Calculated properties

| formula | symmetry | case | theory | result |
|---|---|---|---|---|
| Ru2Si | Pnma | +1% biaxial strain in the (100) plane | r²SCAN | distance from ruthenium to the furthest atom in its first coordination sphere 2.899 angstrom; (100) out-of-plane strain -0.943 % |
| Zr3WRu2Si3 | Amm2, orthorhombic | -1.5% biaxial strain in the (001) plane | PBE | distance from ruthenium to the furthest atom in its first coordination sphere 3.066 angstrom; (001) out-of-plane strain 1.161 % |
| WRuO4 | Cmmm, orthorhombic | +2% biaxial strain in the (010) plane | PBEsol | distance from ruthenium to the furthest atom in its first coordination sphere 2.056 angstrom; (010) out-of-plane strain -0.772 % |
| ordered Ba0.5Sr0.5RuO3 | Imm2, orthorhombic | - | LDA | distance from ruthenium to the furthest atom in its first coordination sphere 1.970 angstrom |
| marcasite-type RuP2 | - | +3% uniaxial strain along [100] | r²SCAN | distance from ruthenium to the furthest atom in its first coordination sphere 2.393 angstrom; mean transverse strain ε_trans -0.800 % |
| GdLaRu4Si4 | Cmmm, orthorhombic | -0.5% biaxial strain in the (010) plane | PBEsol | distance from ruthenium to the furthest atom in its first coordination sphere 2.369 angstrom; (010) out-of-plane strain 0.454 % |
| ordered RuCl1.5Br1.5 | Pm, monoclinic | +1% biaxial strain in the (001) plane | PBE+D3(BJ) | distance from ruthenium to the furthest atom in its first coordination sphere 2.499 angstrom; (001) out-of-plane strain -0.643 % |
| MoRu3 | Imm2, orthorhombic | -0.75% uniaxial strain along [001] | PBEsol | distance from ruthenium to the furthest atom in its first coordination sphere 2.725 angstrom; mean transverse strain ε_trans 0.207 % |